Computed values

- Tl<sub>2</sub>MnCl<sub>5</sub>Br (I4mm): r2SCAN magnetization M 0.33 μB/atom
- Zr<sub>2</sub>MoPd (Fm-3m): HSE06 (remark: doubtful) average v<sub>F</sub> 4.362 10⁵ m/s
- AgCuHgSnTe<sub>4</sub> (I-4), at p = 8 GPa: r2SCAN+rVV10+SOC volume per atom 27.8 Å³ per atom
- La<sub>3</sub>CoSn (Pm-3m), under biaxial strain of +1.6% in the (111) plane, other dimensions fixed: r2SCAN minimum optical phonon frequency ω<sub>min</sub> at the Γ point (imaginary modes negative) 58.13 cm^-1
- KAuO (I4/mmm): HISS (remark: without LO-TO splitting) highest phonon wavenumber at q = 0 (without LO–TO splitting) 576 cm^-1
- Sr2IrNiO6 (I4/m): optB86b-vdW near-Fermi-level density of states (DOS, window half-width ≈ 0.2 eV) 0.413 states/eV per atom, spin polarisation near the Fermi level 28.47 %, maximum local spin moment 1.638 Bohr magnetons
- AsPO<sub>4</sub> (Cmcm): HSE06 average electron effective mass 1.43 m_0
- Al<sub>3</sub>SnCu<sub>2</sub> (Fmm2): PET-OMat-S (machine-learned potential) transverse elastic wave velocity in the polycrystal 2.228 km/s, θ<sub>D</sub> from elastic constants 293.1 K
- Cs2AgAuTe2 (P-6m2): MACE-MPA-0 (machine-learned potential) minimum optical phonon frequency ω<sub>min</sub> at the Γ point (imaginary modes negative) 24.24 cm^-1
- KLiS (P-6m2): PBEsol elastic stiffness coefficient c<sub>33</sub> 49.86 GPa, elastic stiffness coefficient c<sub>44</sub> 13.48 GPa, VRH Poisson's ratio 0.231, polycrystalline longitudinal elastic wave velocity v<sub>l</sub> 5.285 km/s, transverse elastic wave velocity in the polycrystal 3.124 km/s, θ<sub>D</sub> from elastic constants 366.1 K
- Ti<sub>2</sub>RhN (R-3m): PBEsol bulk resistivity at room temperature 31.0 micro-ohm cm
- 2H-SiC (P63mc), +4.5% shear strain between [1-100] and [0001]: GFN1-xTB (tight binding) calculated energy band gap 2.65 eV [measured: unstrained SiC (2H, P63mc): band gap = 3.3 eV (indirect)]
- Ag<sub>2</sub>CS<sub>3</sub> (P2<sub>1</sub>/m): r2SCAN volume per atom 20.9 Å³ per atom
- LaZn<sub>3</sub>Ga (I4mm): SCAN+rVV10 near-Fermi-level density of states (DOS, window half-width ≈ 0.2 eV) 0.372 states/eV per atom
- NbNi<sub>2</sub> (Immm), ε<sub>biax</sub> = +1.2% in the (001) plane: MS1 near-Fermi-level density of states (DOS, window half-width ≈ 0.2 eV) 0.693 states/eV per atom, average v<sub>F</sub> 3.687 10⁵ m/s, strain energy 3.712 meV/atom, ⟨σ<sub>∥</sub>⟩ (tension positive) 4.137 GPa
- MgHgZn<sub>2</sub>S<sub>4</sub> (P3m1): PBEsol (remark: doubtful) average electronic part of the relative permittivity 6.309, polarization-averaged long-wavelength refractive index 2.512